First-principles data

initially bare Mo(100), then modified (added F: 2.5 per nm²), recoil ejection of F from the surface, kick along the outward normal to the F atom, which has 2 F-Mo bonds to the surface and is outermost, 0.79 nm² cell at 0 K, one trajectory after a recoil of 5.9 eV by r²SCAN molecular dynamics (remark: the fragment may still share charge with the slab where its flight was stopped) => magnetic moment from the spin density inside the F's atomic spheres at a simulation time of 7.17 fs 0.00 μ_B, magnetic moment from the spin density inside the F's atomic spheres at a simulation time of 15.37 fs 0.00 μ_B, magnetic moment from the spin density inside the F's atomic spheres at a simulation time of 23.37 fs 0.00 μ_B, magnetic moment from the spin density inside the F's atomic spheres at a simulation time of 34.65 fs 0.00 μ_B, magnetic moment from the spin density inside the F's atomic spheres at a simulation time of 47.72 fs 0.35 μ_B
H/Si(111) (initially one H atop each surface Si) with 5.2 × 10¹⁴ cm⁻² of added HF, recoil ejection of F from the surface, 1.15 nm² slab at 0 K, outermost F with 1 bond to substrate Si, launched at 8.741 eV along the outward normal, single run by r²SCAN molecular dynamics => magnetic moment from the spin density inside the F's atomic spheres at a simulation time of 5.89 fs 0.00 μ_B, magnetic moment from the spin density inside the F's atomic spheres at a simulation time of 12.63 fs 0.00 μ_B, magnetic moment from the spin density inside the F's atomic spheres at a simulation time of 20.68 fs 0.00 μ_B, magnetic moment from the spin density inside the F's atomic spheres at a simulation time of 29.68 fs 0.36 μ_B, magnetic moment from the spin density inside the F's atomic spheres at a simulation time of 41.68 fs 0.49 μ_B, magnetic moment from the spin density inside the F's atomic spheres at a simulation time of 55.18 fs 0.55 μ_B